Calculated properties

| Compound | Symmetry | System | Method | Substitution energy [eV] |
|---|---|---|---|---|
| Fe8CrNb3 | Cm | Co substituting for Fe (CoFe) (site 1 of 4), 1 in 24 | PET-OMat-S (machine-learned potential) | 0.0 |
| In4P2AsSb | I-42m | Si substituting for As (SiAs), 1 in 4 | mBEEF | 1.7 |